Q: What does r2SCAN+rVV10 give for the (103) facet of Cu1 S3 Ta1 [Pnma]?
A: The surface energy σ is 0.43 J m⁻².

Q: What does r²SCAN give for indium phosphide?
A: The ΔHf is -0.38 eV per atom.
As measured, InP (F-43m) has a formation enthalpy of -88.7 kJ/mol (298 K).

Q: What does HSE give for wurtzstannite CZTS?
A: The calculated smallest direct gap is 1.34 eV, the crystal density is 4.51 g/cc and the E_hull (compound itself excluded from the hull) is 7 meV per atom.
As measured, Cu2ZnSnS4 (tetragonal, I-4) has a density of 4.49 g/cm³ (directly measured density).

Task: estimate the HSE result for Ba2 O6 Te1 Zn1 [Fm-3m].
Answer: calculated smallest direct gap 2.76 eV, crystal density 6.94 g/cc and E_hull (compound itself excluded from the hull) -25 meV per atom

Task: estimate the r2SCAN+rVV10 result for As1 Cu1 Ge1 Se1 [Pca21].
Answer: V/N 21.4 Å^3/atom

Q: What does r²SCAN give for Ta2CAs [P63/mmc]?
A: The V/N is 14.2 Å^3/atom.

Q: What does r²SCAN give for the (110) facet of Li2 Sn5 Sr3 [P4/mbm]?
A: The r2SCAN molecular adsorption energy of NH3 is -0.79 eV.

Q: What does r²SCAN give for the (110) facet of B32 In15 Ir32 Sc1 [C2/m]?
A: The surface energy σ is 1.33 J m⁻².

Q: What does r2SCAN+U give for V(Mo)⁰ in Mo1 O3 Y1 [R-3] (Mo-rich growth conditions)?
A: The ΔEf is 2.76 eV.

Q: What does r²SCAN give for the (110) facet of yttrium ruthenate pyrochlore?
A: The r²SCAN adsorption energy of H is -1.00 eV, the energy of adsorption of CH3 (r²SCAN meta-GGA) is 0.12 eV and the ΔE(H*) − ΔE(CH3*) computed with r2SCAN is -1.12 eV.

Task: estimate the r²SCAN result for the (110) facet of Al3 Co4 Fe1 [P4/mmm].
Answer: electron work function 4.88 eV

Q: What does r²SCAN give for the (20-21) facet of Al1 C2 V3 [P63/mmc]?
A: The surface energy σ is 2.34 J m⁻².